SrTiO₃ in the amorphous state, reaction Sr-O + H2 → Sr-H + H-O of one molecule with one Sr-O bond, for cleavage of one typical Sr–O bond of length 2.36 Å, Sr center bound to 8 O, departing O bound to 1 Ti and 3 Sr, angles at O of 102°, 110° and 118° to the bond | transition-state theory on r²SCAN+rVV10 (remark: not checked against measurements; a learned potential made the glass; other bonds change too; may be several orders of magnitude too high; the search is unsure in glasses with a metal; reducing the cations instead may be far more favourable; the attacked bond doesn't fully break; no tunnelling or back reaction) | decadic logarithm of the rate in s⁻¹, normalised per bond, with the dissolved molecules in equilibrium with 1 bar of gas at 25 °C: -24.2